Computed values

When the gas-phase dissociation GeH(NMe2) → GeH + NMe2 is calculated with ωB97M-V//ωB97X-D3(BJ) (remark: not checked against measurements), the 0 K bond dissociation energy is 3.27 eV. When the gas-phase dissociative ionization e⁻ + SeOF3 → SeOF2 + F⁺ + 2 e⁻ is calculated with CCSD(T)//ωB97X-D3(BJ) (remark: not checked against measurements), the thermochemical onset at 0 K is 18.08 eV. We ran r²SCAN with HSE06 band edges on an interstitial cobalt atom (Co_i) in α-Ge (μ_i = μ_i(pure element) for every species) (remark: an unsure finite-size correction; a lower state may be missing; not checked against measurements) and found that its defect formation enthalpy with the Fermi energy at midgap is 2.15 eV and its equilibrium charge state for a mid-gap Fermi level is 1 e. We ran HSE06 ΔSCF on a Hf atom (bonded to 6 O at 1.99 to 2.30 Å and 1 Hf at 3.52 Å; 2.1 Å from the defect's centre; 4.0 Å into the orthorhombic Hf0.5Zr0.5O2 from the interface) at an O vacancy (charge -2; 5.7 Å into the orthorhombic Hf0.5Zr0.5O2 from the interface) in a stack of amorphous SiO2 with an orthorhombic Hf0.5Zr0.5O2(100) overlayer (remark: atoms' shifts narrowly missed their lab check; one small model of the interface; the alloy is an ordered stand-in; the frozen core made Hf's shifts 21% too large in test molecules) and found that its Hf 4f CLS vs. the same atom with the defect absent is -1.38 eV. When C-doped Si (Fd-3m, 3.9×10²⁰ cm⁻³, 0.781 at.% substitutional C) (periodically doped with neutral impurities, r2SCAN cell parameters from before doping, excluding SOC) is calculated with TASK on r²SCAN geometries (remark: the same calculation in HSE06 missed its lab check), the calculated Δ(E_C − E_V) on doping for the host-like band edges is -0.008 eV. We ran HSE06 on HfCuSiAs in P4/nmm (r2SCAN structure) and found that its ρ₀λ product along a (constant mean free path approximation) is 23.4 ×10⁻¹⁶ Ω m², its (ρ₀λ)_c, constant mean free path is 84.5 ×10⁻¹⁶ Ω m² and its resistivity × mean free path (constant MFP, based on direction-averaged conductivity) is 30.8 ×10⁻¹⁶ Ω m². When a free-standing 0.9 nm thick (111) film of Pt in Fm-3m (4 atomic layers, 300 K, current along [1-21]) is calculated with PBEsol + non-self-consistent spin-orbit coupling (remark: not checked against measurements), the ballistic conductance per unit width at E − E_F = -0.2 eV is 18.2 G₀/nm, the ballistic conductance per unit width at E − E_F = -0.1 eV is 18.4 G₀/nm, the ballistic conductance per unit width at E − E_F = +0.1 eV is 15.6 G₀/nm and the ballistic conductance per unit width at E − E_F = +0.2 eV is 15.3 G₀/nm. We ran r2SCAN on a Zn atom (bonded to 4 O at 1.88 to 2.16 Å) in low-density a-InGaZnO4 (ρ = 5.53 g/cm³) (quenched structure 1, no defects) (remark: such values missed their lab check; a learned potential made the glass; the sign means little, as η is near 1) and found that its ⁶⁷Zn NQCC (C_Q) is -25.8 MHz and its asymmetry parameter of the nuclear quadrupole interaction is 0.97. We ran ωB97M-V//ωB97X-D3(BJ) on the gas-phase ligand-transfer reaction between MoO2F2 and SiH3N(CH3)2 that yields MoO2(N(CH3)2)F and SiH3F (remark: not checked against measurements) and found that its enthalpy of activation at 298 K (singlet pathway, from separated reactants) is -30.6 kJ/mol. When gaseous BHFCl (name: chlorofluoroborane) is calculated with ωB97M-V//ωB97X-D3(BJ) (remark: the ion is at best metastable), the B 2p character of the excess-electron orbital in the relaxed anion is 57 %, the B 2s character of the excess-electron orbital in the relaxed anion is 13 %, the Cl 3p character of the excess-electron orbital in the relaxed anion is 9 %, the F 2p character of the excess-electron orbital in the relaxed anion is 7 %, the contribution from outside the free atoms' occupied shells to the extra electron's orbital in the optimised anion is 12 % and the r.m.s. radius of the attached electron's orbital in the geometry-optimised anion is 1.9 Å. We ran DD-RSH-CAM on an interstitial sodium atom (Na_i) in Al7GaN8 in No. 8 (atomically ordered alloy) (remark: the carriers may be the host's own; a lower state may be missing; a further charge may be stable; this method missed its lab check) and found that its only stable charge state is 1 e. We ran r2SCAN on an O atom (bonded to 3 In and 1 Ga; to 2 In and 1 Ga without the defect; 3.10 Å from the defect) at an O vacancy holding one H (charge +1; as H on metal; the missing O was bonded to 4 In; nearest metals In at 2.0 Å, In at 2.1 Å, In at 2.2 Å, In at 2.8 Å and In at 3.7 Å) in a-In–Ga–Zn–O with cation ratio In:Ga:Zn = 4:1:1 (remark: such values missed their lab check; a learned potential made the glass) and found that its NQCC C_Q for ¹⁷O is 2.74 MHz and its asymmetry parameter of the nuclear quadrupole interaction is 0.86. We ran HSE06-D3(BJ)//r²SCAN+rVV10 on the reaction O-SiMe3* + NH3 → O-H* + SiMe3(NH2) (inhibitor's displacement; following O-H* + SiMe3(NMe2) → O-SiMe3* + HNMe2; the grafted Si is bonded to one O of the surface) on α-cristobalite SiO2(101) terminated by 4.9 non-geminal single silanol groups per nm² (lateral cell area of 1.63 nm²) (remark: not checked against measurements) and found that its E_ads of the unreacted molecule (negative = bound) is -0.70 eV, its energy of the separated products relative to the separated reactants is 1.13 eV, its reaction energy ΔE, separated reactants → adsorbed products (before desorption) is 0.22 eV and its desorption energy of the gas-phase product is 0.90 eV. When the 24 Zn atoms in a-In–Ga–Zn–O with cation ratio In:Ga:Zn = 1:3:2 (quenched structure 5, no defects) is calculated with HSE06 on r²SCAN geometries (remark: such values missed their lab check; a learned potential made the glass), the overall mean magnitude of the ⁶⁷Zn NMR quadrupolar coupling C_Q is 22.1 MHz, the magnitude of the ⁶⁷Zn quadrupole coupling constant C_Q averaged over the 21 atoms with 4 O nearest neighbors is 22.5 MHz and the magnitude of the ⁶⁷Zn quadrupole coupling constant C_Q averaged over the 3 atoms with 5 O nearest neighbors is 19.6 MHz. When the reaction Al(Me2amd)* + F* + H(Me2amd)(g) → Al(Me2amd)2* + HF(g) (Me2amd = N,N'-dimethylacetamidinate) at a top Al atom (originally bonded to 5 F) on 5-fold site of α-AlF3(01-12) (A = 1.92 nm² per surface cell) is calculated with rev-vdW-DF2//r²SCAN+rVV10 (remark: not checked against measurements; a state may be metastable), the reaction energy of the ligand's uptake is 1.81 eV. We ran ωB97M-V without VV10//ωB97X-D3(BJ) on gaseous SnH(CF3) (name: hydrido(trifluoromethyl)tin) and found that its dipole moment is 3.07 D.